We ran mTASK on trigonal Na₂SrSe₂ [P3̄m1] (+1% biaxial strain in the (11-20) plane) (remark: doubtful) and found that its CBM effective mass is 0.68 mₑ.

We ran DFT (r2SCAN) on Al2STe2 [Imm2] (remark: doubtful) and found that its CBM effective mass is 0.37 mₑ.

We ran DFT (r2SCAN) on Cs2AuAs [Cmcm] (on the lattice of Cs2AuSb) and found that its CBM effective mass is 0.30 mₑ.

When Be4Hg3S6Se [R3m] is calculated with DFT (r2SCAN), the CBM effective mass is 0.23 mₑ.

We ran rVV10 on monoclinic C₄H₄S₂ [P2₁] (remark: doubtful) and found that its CBM effective mass is 4.35 mₑ.

We ran DFT (r2SCAN) on trigonal MgZn₂SeTe₂ [P3m1] and found that its CBM effective mass is 0.14 mₑ.

When UAs2O6 [P-3m1] is calculated with MS0 (remark: doubtful), the CBM effective mass is 3.39 mₑ.

When orthorhombic Tl₂PdF₃Br [Amm2] is calculated with hybrid DFT (HSE06), the CBM effective mass is 0.83 mₑ.

When Mg2TiS4 [P-3m1] is calculated with DFT (PBEsol), the CBM effective mass is 0.62 mₑ.

We ran TPSS on Ba2SrTi3O9 [Cm] (+4.5% shear strain between [001] and [100]) and found that its CBM effective mass is 0.88 mₑ.

When orthorhombic Al₅PAs₃Sb [C222] (C2 order with 40% unlike pairs) is calculated with DFT (r2SCAN), the CBM effective mass is 0.28 mₑ.

When Cs2SnF2I4 [I4/mmm] is calculated with DFT (PBEsol), the CBM effective mass is 0.56 mₑ.